DFT results

(101) face of α-cristobalite (SiO2) bearing 4.9 single silanols (≡Si–OH) per square nanometre, reaction Al-O-H* + SiH(NMe2)3 → Al-O-SiH(NMe2)2* + HNMe2 (next cycle's ligand exchange; following O-H* + AlMe3 → O-AlMe2* + CH4 and then O-AlMe2* + H2O → O-AlMe(OH)* + CH4 and then O-AlMe(OH)* + H2O → O-Al(OH)2* + CH4; the grafted Al is bonded to one O and one OH of the surface), cell area 1.63 nm² / r2SCAN+rVV10 (remark: the starting surface has a lower form) / zero-point correction to the adsorption energy of the unreacted molecule: 0.00 eV / reaction zero-point energy change ΔZPE (infinitely separated reactants to infinitely separated products): 0.01 eV